Computed values

| formula | case | functional | remark | 2D elastic constant C11 of one layer [N/m] | 2D elastic constant C12 of one layer [N/m] |
|---|---|---|---|---|---|
| parallel GaS bilayer along the AbbA BccB → AbbA CaaC sliding path | site letters run upward through the stack, cations lowercase and anions uppercase | DFT-LDA | not checked against measurements | 94.0 | 22.5 |
| an antiparallel bilayer of SnS2 sliding from AbC AcB to AbC BaC stacking | at -2% biaxial strain, sites lettered from the bottom, anions in capitals | DFT-LDA | not checked against measurements | 90.0 | 24.1 |